DFT results

Compound; Symmetry; Method; Remark; Electron effective mass [m_0]
In₂TlRbI₃Cl; Pm; GGA-PBEsol; doubtful; 0.35
Zn₂BeSTe₂; P6₃mc; HSE; -; 0.20
As₂OS₂; P1; r²SCAN+D3(BJ); -; 0.32
BaSn2Te3; C2/c; GGA-PBEsol; -; 0.16
La2LuScO6; P3m1; GGA-PBEsol; -; 1.26
Cs3KNa4Se2Te2; I4mm; rev-vdW-DF2; -; 0.23
Cs2Li2SiO4; P-1; r²SCAN; -; 0.52
Pb₂Cs₄Cl₄IBr₃; Amm2; BEEF-vdW; -; 0.38